First-principles data

## CuS2O7 (P-1, no. 2), under 9 GPa
mBJ results
total magnetic moment per atom: 0.10 Bohr magnetons per atom